DFT (PBEsol) predicts that O solutes at the asymmetric Σ75 52.2° (3 -4 0)/(2 -11 10) interface in fcc Ir (energetically lowest configuration sampled, 1.8 solute atoms per square nanometre) (remark: not checked against measurements; the solute changed the boundary's structure) has an average segregation energy per solute atom, referenced to the solute's most stable site in bulk Ir (negative = bound) of -2.23 eV.